* reactant complex of the gas-phase protolysis Hf(N(CH3)2)3Cp + N2H4 → Hf(N(CH3)2)3(NH2NH) + CpH, singlet: ωB97X-D3(BJ) entropy with respect to the infinitely separated reactants (298 K, 1 bar) -187.5 J/(mol K), net charge of the first reactant fragment from Hirshfeld population analysis -0.16 e
* the product complex of the gas-phase ligand exchange InCl3 + In(CH3)3 → In(CH3)Cl2 + In(CH3)2Cl, singlet: ωB97X-D3(BJ) entropy with respect to the infinitely separated reactants (298 K, 1 bar) -172.9 J/(mol K), r(Cl–In) for the extra bond linking the two reactants 2.59 Å, Mayer bond order for the additional inter-reactant Cl-In bond 0.45, net charge of the first reactant fragment from Hirshfeld population analysis -0.16 e
* product complex of the gas-phase protolysis Ni(CH2CHCH2)Cp + CH3CH2OH → Ni(CH2CHCH2)(CH3CH2O) + CpH, singlet: ωB97X-D3(BJ) entropy with respect to the infinitely separated reactants (298 K, 1 bar) -169.2 J/(mol K), net charge of the first reactant fragment from Hirshfeld population analysis 0.26 e
* reactant complex of the gas-phase abstraction Ru(CH2CHCHCH2)(PhEt) + F → Ru(cyclo[C(CHCH3)CHCHCHCHCH])(CH2CHCHCH2) + HF, doublet; PhEt: ethylbenzene: ωB97X-D3(BJ) entropy with respect to the infinitely separated reactants (298 K, 1 bar) -92.1 J/(mol K), r(Ru–F) for the extra bond linking the two reactants 1.94 Å, Mayer bond order for the additional inter-reactant Ru-F bond 0.57, net charge of the first reactant fragment from Hirshfeld population analysis 0.37 e, α minus β electron population on the first reactant's atoms 0.95
* reactant complex of the gas-phase abstraction Ru(cod)(CO)3 + NH2 → Ru(cyclo[CH2CH2CHCHCH2CHCHCH])(CO)3 + NH3, doublet; cod: 1,5-cyclooctadiene: ωB97X-D3(BJ) entropy with respect to the infinitely separated reactants (298 K, 1 bar) -105.4 J/(mol K), net charge of the first reactant fragment from Hirshfeld population analysis -0.02 e, α minus β electron population on the first reactant's atoms 0.01
* reactant complex of the gas-phase protolysis Hf(N(CH3)2)3Cp + CH3OH → Hf(N(CH3)2)2(CH3O)Cp + HN(CH3)2, singlet: ωB97X-D3(BJ) entropy with respect to the infinitely separated reactants (298 K, 1 bar) -160.0 J/(mol K), net charge of the first reactant fragment from Hirshfeld population analysis 0.07 e
* the product complex of the gas-phase abstraction Ti(N(CH3)2)2Cl2 + OH → Ti(CH3NCH2)(N(CH3)2)Cl2 + H2O, doublet: ωB97X-D3(BJ) entropy with respect to the infinitely separated reactants (298 K, 1 bar) -133.9 J/(mol K), r(Ti–O) for the extra bond linking the two reactants 2.21 Å, Mayer bond order for the additional inter-reactant Ti-O bond 0.38, net charge of the first reactant fragment from Hirshfeld population analysis 0.01 e, α minus β electron population on the first reactant's atoms 0.99
* reactant complex of the gas-phase protolysis Al(CH3CH(CH3)O)(CH3)2 + N2H4 → Al(CH3CH(CH3)O)(NH2NH)(CH3) + CH4, singlet: ωB97X-D3(BJ) entropy with respect to the infinitely separated reactants (298 K, 1 bar) -185.4 J/(mol K), net charge of the first reactant fragment from Hirshfeld population analysis -0.27 e